Within r2SCANh, Ba2TiSnO6 (Fm-3m) is found to have a computed band gap E_g of 4.28 eV.

CsCl-type LiAu (Pm-3m) was studied in PBE, where its N(E) within ~0.2 eV of E_F equals 0.244 states/eV per atom, its Fermi-surface average of v_F equals 10.91 10⁵ m/s, its elastic stiffness coefficient c11 equals 54.53 GPa, its elastic stiffness coefficient c12 equals 58.57 GPa and its elastic stiffness coefficient c44 equals 38.91 GPa.